When the O atom (of those within 4 Å) whose 1s level changes most at an O vacancy (charge 0) in amorphous In-Ga-Zn-O (In:Ga:Zn = 2:1:3) is calculated with HSE06 ΔSCF on r2SCAN geometries (remark: not checked against measurements; a learned potential made the glass; some sites may ionize in a larger cell; some sites include a lasting rearrangement of the glass), the avg. ΔBE(O 1s) (8 sites, vs. mean O BE of the defect-free film) is -0.27 eV, the O 1s chemical shift with respect to the average O 1s binding energy in the defect-free film, lowest of 8 sites is -1.14 eV, the O 1s chemical shift with respect to the average O 1s binding energy in the defect-free film, highest of 8 sites is 0.28 eV and the 1σ of the O 1s CLS (N = 8 sites) is 0.47 eV. When an O atom (neighbours Ga at 1.89 Å (which has 4 O), Zn at 2.06 Å (4 O), Zn at 2.08 Å (3 O), In at 2.17 Å (5 O); 2.83 Å from the defect) at interstitial H (charge -1; as H on metal; nearest metals Zn at 1.6 Å, Zn at 1.7 Å, Zn at 3.0 Å, Ga at 3.1 Å and Zn at 3.2 Å) in a-InGaZnO4 is calculated with HSE06 ΔSCF on r2SCAN geometries (remark: not checked against measurements; a learned potential made the glass; usually not the lowest form at this charge; without the cell's charged background, about 0.2 eV higher per unit of positive charge), the O 1s core-level binding energy shift relative to the O average in the defect-free film is 0.30 eV. We ran HSE06 ΔSCF on r2SCAN+rVV10 geometries on an O atom (in C7H5CoO2; bonded to C) of reacted CoCp(CO)2 (inserted into a surface Si-Si bond) on (2×1)-reconstructed Si(100) surface with each dimer atom capped by one F (surface coverage 0.85 nm⁻²) (remark: not checked against measurements; other products may be lower) and found that its core-level O 1s binding-energy shift (relative to O bonded to C in gaseous CoCp(CO)2) is -0.26 eV. When an O atom (bonded to 2 Si at 1.59 to 1.78 Å with an angle of 120°; 2.3 Å from the defect's centre; 5.8 Å into the amorphous SiO2 from the interface) at interstitial H (charge -1; 6.0 Å into the amorphous SiO2 from the interface) in a stack of SiO2/Si(111) is calculated with PBEsol ΔSCF on HSE06 geometries (remark: atoms' shifts narrowly missed their lab check; one small model of the interface), the O 1s core-level shift (CLS) referenced to the same atom in the defect-free cell is -2.44 eV, the O 1s core-level shift in the initial-state approximation, with respect to the same atom in the absence of the defect is -1.98 eV and the final-state (screening) contribution to the O 1s binding energy shift relative to the same atom in the defect-free structure is -0.46 eV.